The reaction Hf(MeCp)2Me2 → C14H19Hf* + H* (by C-H scission; Hf(MeCp)2Me2 = dimethylbis(methylcyclopentadienyl)hafnium) at a full inhibitor layer of aniline (bound by aniline → C6H6N* + ½ H2; 2.7 per nm²), less one molecule per cell, on clean W(110) surface (1.48 nm² supercell, gas pressure 10 Pa) was studied in transition-state theory on rev-vdW-DF2//r²SCAN+rVV10 (remark: not checked against measurements; assumes that the H is carried off; with estimated vibrations), where its log10 of the net rate per site in s⁻¹, ignoring competing reactions (150 °C) equals 4.1, its log10 of the net rate per site in s⁻¹, ignoring competing reactions (250 °C) equals 3.8 and its log10 of the net rate per site in s⁻¹, ignoring competing reactions (350 °C) equals 2.9.
Within rev-vdW-DF2//r²SCAN+rVV10, the reaction HfCl4 → HfCl3* + Cl* at a full inhibitor layer of CF3C2H4SH (bound by CF3C2H4SH → C3H4SF3* + ½ H2; 5.7 per nm²), less one molecule per cell, on bare Ru(0001) (1.57 nm² cell) (remark: not checked against measurements; the inhibitors move aside, over an unknown barrier; the reference layer relaxed to a lower form; the top may be a constrained point on the way into the layer) is found to have a transition-state energy (relative to the separated reactants) of 0.88 eV and a shift of the transition-state energy by the inhibitor (inhibited less uninhibited surface, each at its best site) of 3.21 eV.
Within transition-state theory on r²SCAN+rVV10, the reaction O-[C6H15Si]* + Hf(NMe2)4 → O-Hf(NMe2)3* + [C6H15Si]NMe2 (Hf(NMe2)4 = tetrakis(dimethylamido)hafnium) at a full inhibitor layer of butyl(dimethylamino)dimethylsilane (bound by SiMe2(nBu)(NMe2) + H* → SiC6H15* + C2H7N; 2.5 per nm²) on amorphous HfO2 film surface with an areal OH density of 6.7/nm² (1.19 nm² supercell, gas pressure 10 Pa) (remark: not checked against measurements; from a constrained structure, not a true saddle; one patch of a glass that a learned potential made; with estimated vibrations) is found to have a log10 of the prefactor of the reaction from the adsorbed state in s⁻¹ (250 °C) of 7.5 and a log10 of the rate constant of the reaction from the adsorbed state in s⁻¹ (250 °C) of -33.5.
The reaction Mo(cht)(CO)3 → Mo(cht)(CO)2* + CO* (and then CO leaves to the gas; Mo(cht)(CO)3 = tricarbonyl(cycloheptatriene)molybdenum) at a full inhibitor layer of pyridine (bound by pyridine → C5H4N* + ½ H2; 4.5 per nm²), less one molecule per cell, on clean TiN(100) surface (simulation cell cross-section 1.78 nm²) was studied in optB88-vdW//r²SCAN+rVV10 (remark: not checked against measurements; a spectator ligand has slipped on or left its metal; an unconfirmed saddle; its electronic state is in doubt), where its activation barrier (from the adsorbed state) equals 1.84 eV.